Simulation summary

When HfCl4 adsorbed on a full inhibitor layer of (dimethylamino)trimethylsilane (bound by SiMe3(NMe2) → SiC5H14N* + ½ H2; 1.9 per nm²), less one molecule per cell, on clean Ru(0001) surface (supercell area of 1.57 nm²) is calculated with optB88-vdW//r²SCAN+rVV10 (remark: not checked against measurements), the adsorption energy for molecular (undissociated) adsorption, negative if favorable is -2.72 eV. When bis(ethylbenzene)molybdenum adsorbed on a full inhibitor layer of butanethiol (bound by BuSH → C4H9S* + ½ H2; 5.6 per nm²) on pristine (100) surface of TiN (supercell area of 1.78 nm²) is calculated with rev-vdW-DF2//r²SCAN+rVV10 (remark: not checked against measurements; a structure isn't fully relaxed; its electronic state is in doubt; the reference layer relaxed to a lower form), the adsorption energy for molecular (undissociated) adsorption, negative if favorable is -0.55 eV. When RuO4 adsorbed on a full inhibitor layer of butyl(dimethylamino)dimethylsilane (bound by SiMe2(nBu)(NMe2) + H* → SiC6H15* + C2H7N; 2.1 per nm²) on amorphous SiO2 with 4.1 OH per nm² (1.45 nm² cell) is calculated with HSE06-D3(BJ)//r²SCAN+rVV10 (remark: not checked against measurements; one patch of a glass that a learned potential made; the slab has a lower form), the adsorption energy for molecular (undissociated) adsorption, negative if favorable is -0.64 eV. When Mo(CO)6 adsorbed on a full inhibitor layer of hexafluoroacetylacetone (enol) (bound by Hhfac + NH2* → C5HO2F6* + NH3; 1.7 per nm²), less one molecule per cell, on amorphous Si₃N₄ surface with 4.3 NH₂ nm⁻² and 4.3 NH nm⁻² (supercell area of 1.16 nm²) is calculated with HSE06-D3(BJ)//r²SCAN+rVV10 (remark: not checked against measurements; one patch of a glass that a learned potential made; the slab has a lower form), the adsorption energy for molecular (undissociated) adsorption, negative if favorable is -0.73 eV. We ran rev-vdW-DF2//r²SCAN+rVV10 on MoCl5 adsorbed on clean W(110) surface (supercell area of 1.13 nm²) (remark: this method missed its lab check on desorption; a lower, reacted state exists; its electronic state is in doubt) and found that its adsorption energy for molecular (undissociated) adsorption, negative if favorable is -6.19 eV. We ran optB88-vdW//r²SCAN+rVV10 on trimethylaluminium adsorbed on amorphous HfO2 with 6.7 OH per nm² (1.19 nm² cell) (remark: not checked against measurements; one patch of a glass that a learned potential made) and found that its adsorption energy for molecular (undissociated) adsorption, negative if favorable is -1.59 eV. When 3-hexyne adsorbed on a-TiO₂ (4.1 OH/nm²) (supercell area of 1.46 nm²) is calculated with rev-vdW-DF2//r²SCAN+rVV10 (remark: not checked against measurements; one patch of a glass that a learned potential made), the adsorption energy for molecular (undissociated) adsorption, negative if favorable is -0.84 eV. We ran optB88-vdW//r²SCAN+rVV10 on HfCl4 adsorbed on clean Mo(110) surface (supercell area of 1.12 nm²) (remark: not checked against measurements) and found that its adsorption energy for molecular (undissociated) adsorption, negative if favorable is -2.82 eV. We ran r²SCAN+rVV10 on bis(hexafluoroacetylacetonato)copper adsorbed on clean Cu(111) surface (supercell area of 1.48 nm²) (remark: a lower, reacted state exists; the adsorbed molecule has a nearly broken bond) and found that its adsorption energy for molecular (undissociated) adsorption, negative if favorable is -1.92 eV.